We ran DFT (PBE) on BaSrHfSnO₆ in Pmmm, orthorhombic (remark: without LO-TO splitting) and found that its highest zone-center phonon frequency is 759 cm-1.